Q: What does GGA-PBEsol give for F12 Fe1 Ge2 Mn3 in C2?
A: The net magnetic moment μ is 1.06 Bohr magnetons per atom.

Task: estimate the GGA-PBEsol result for Au2 Ni2 W1 in C2/m.
Answer: D(E) averaged from about 0.2 eV below to about 0.2 eV above E$_F$ 0.448 states/eV per atom

Q: What does RPA@PBEsol give for Al1 C1 Fe1 Ni2 in P4/mmm (remark: doubtful: it includes the strain energy of another functional's geometry)?
A: The heat of formation is -0.14 eV atom⁻¹.

Q: What does PET-OMAD-S (machine-learned potential) give for Ge2 Mo1 Si4 Ti2 in C222 (+1.5% biaxial strain parallel to (100))?
A: The strain energy is 6.473 meV atom⁻¹ and the ⟨σ$_∥$⟩ (tension positive) is 4.822 GPa.

Task: estimate the DFT-LDA result for Al4 Fe1 Mn3 in P4/mmm.
Answer: volume 11.8 Å3/atom

Q: What does HSE06 hybrid DFT give for Ge1 Si6 Sn1 in I$\bar{4}$ (+2.4% biaxial strain parallel to (100))?
A: The computed bandgap energy is 0.74 eV.

Task: estimate the r2SCAN meta-GGA result for Bi2 Fe1 O6 Ru1 in P4/mmm.
Answer: lattice parameter along the a axis 5.582 Å, unit cell dimension c 3.902 Å, density ρ 9.162 g/cm^3 and ⟨d$_{NN}$⟩ 2.122 Å

Task: estimate the GGA-PBEsol result for Al1 Ir5 in P4/mmm.
Answer: volume 14.4 Å3/atom

Task: estimate the HSE06 hybrid DFT result for Ge2 Sb1 Sc1 Te5 in P3m1 (+1% biaxial strain parallel to (0001)).
Answer: computed direct band gap 0.701 eV

Task: estimate the HSE06 hybrid DFT result for Ba1 Bi2 Ni1 in Cmcm.
Answer: computed bandgap energy 0.00 eV

Task: estimate the GGA-PBEsol result for As1 Ba2 Ge2 P3 in C2 (-1.6% [001] uniaxial strain).
Answer: volume 25.8 Å3/atom

Task: estimate the HISS result for Co2 Fe1 Mn1 Pd6 in P2$_1$/m (at the lattice parameters of MnFeCo$_2$Ni$_6$).
Answer: D(E) averaged from about 0.4 eV below to about 0.4 eV above E$_F$ 0.246 states/eV per atom, spin polarisation in the vicinity of the Fermi level -42.14 % and maximum local spin moment 4.041 μ_B

Q: What does HSE06 hybrid DFT give for Ag1 Co1 in R$\bar{3}$m (ferromagnetic) (remark: doubtful: the cells may be in different spin or electronic states, so their differences needn't come from the stated change)?
A: The D(E) averaged from about 0.4 eV below to about 0.4 eV above E$_F$ is 0.475 states/eV per atom and the maximum local spin moment is 2.217 μ_B.

Task: estimate the r2SCAN meta-GGA result for Pt7Ni5 in Pmm2.
Answer: net magnetic moment μ 0.55 Bohr magnetons per atom

Q: What does EV93 give for C$_7$H$_8$S in P2$_1$ (+2.4% biaxial strain parallel to (010))?
A: The orientationally averaged effective hole mass (harmonic average) is 5.787 m0.

Q: What does r²SCAN+rVV10 give for Zr4NiPtGe2Si2 in Cm (remark: doubtful: it includes the strain energy of another functional's geometry)?
A: The heat of formation is -1.00 eV atom⁻¹.